r2SCAN meta-GGA predicts that cubic In1 Ni1 Pt1 Ti1 [F-43m] has an orbital-resolved DOS at E_F for Ti 3d (eV⁻¹ per Ti atom) of 1.38, an orbital-resolved DOS at E_F for Ni 3d (eV⁻¹ per Ni atom) of 0.97, an orbital-resolved DOS at E_F for Pt 5d (eV⁻¹ per Pt atom) of 0.37, an orbital-resolved DOS at E_F for In 5s (eV⁻¹ per In atom) of 0.032 and an orbital-resolved DOS at E_F for In 5p (eV⁻¹ per In atom) of 0.34.

r2SCAN meta-GGA predicts that monoclinic Ag1 Cu3 [C2/m] has an avg. Bader vol. (Cu) of 12.0 Å³ and an avg. Bader vol. (Ag) of 15.9 Å³.

r²SCAN+rVV10 predicts that triclinic C₁₄H₂₈N₂O₆ [P-1] has a m_e* (DOS) of 17 m0, an effective density of states for electrons at room temperature of 1.8e+21 cm⁻³, an energy separation to the next conduction band of 0.12 eV, a hole effective mass of 5.1 m0, a hole density-of-states effective mass of 8.3 m0 and an effective density of states in the valence band at room temperature of 6e+20 cm⁻³.

r²SCAN+rVV10 predicts that tetragonal Ag1 In1 Se4 Si1 [I-4] has a nearest-neighbour Si–Se distance of 2.29 angstrom, a nearest-neighbour In–Se distance of 2.61 angstrom and a nearest-neighbour Ag–Se distance of 2.66 angstrom.

r2SCAN meta-GGA gives trigonal Am1 Fr3 O6 Sb2 [P-3m1] a m_e* (DOS) of 2.4 m0, an effective density of states for electrons at room temperature of 9.3e+19 cm⁻³, a spacing of the two lowest conduction bands in the spin channel of the CBM of 1.18 eV, an exchange splitting between the conduction band minima of the two spin channels of 1.25 eV, a hole effective mass of 13 m0 and a hole density-of-states effective mass of 10 m0.

r2SCAN meta-GGA predicts that tetragonal Co1 Fe2 Rh1 [P4/mmm] has an absorption cross section per unit volume of a small sphere in water from 400 to 700 nm of 10 μm²/μm³ and an absorption cross section per unit volume of a small sphere in water from 700 to 1350 nm of 5.6 μm²/μm³.

r²SCAN+U+rVV10 predicts that orthorhombic Al2 Cl8 Cr1 [Pca2₁] has a K_0 of 12 GPa.

r2SCAN meta-GGA gives tetragonal Cd2 F7 Rb2 Tl1 [I4/mmm] a mean atomic volume of 18.4 Å³ per atom.

r2SCAN meta-GGA gives CaCuGa [Imm2] a D(E_F) of 0.49 per eV per atom.

r2SCAN meta-GGA predicts that TiFe3 [Fm-3m] has a bare conduction-electron plasma energy E_p of 4.81 eV, a lowest bulk plasmon energy of 9.50 eV, a solar absorptance of an opaque sample of 42 %, a T_vis of a 10 nm film of 18 % and an average interband contribution to Im(ε) in the 800–2500 nm range of 33.

r2SCAN meta-GGA predicts that monoclinic Cs1 F2 N1 O4 S2 [P2₁/c] has a nearest-neighbour S–O distance of 1.43 angstrom, a nearest-neighbour N–S distance of 1.58 angstrom, a nearest-neighbour S–F distance of 1.59 angstrom and a nearest-neighbour Cs–O distance of 3.11 angstrom.

r2SCAN meta-GGA gives Ti2Ir3Zn2 [C2/m] a distance between nearest zinc atoms of 2.51 angstrom, a nearest-neighbour Ti–Ir distance of 2.56 angstrom and a nearest-neighbour Ir–Zn distance of 2.57 angstrom.